SevenNet-l3i5 (machine-learned potential) predicts that TiTe3Se (space group Ama2) has a B0 of 18 GPa.